Calculated properties

crystal, case, method, remark, energy of mixing from GaTe and GaSe as such sheets [meV/atom]
Ga3Te2Se, sheet, revPBE, doubtful: it includes the strain energy of another functional's geometry, 8.562
Ga6TeSe5, free-standing 2D crystal, PET-OMat-S (machine-learned potential), -, 5.989
ordered GaTe0.75Se0.25, free-standing 2D crystal, GGA-PBEsol, -, 13.12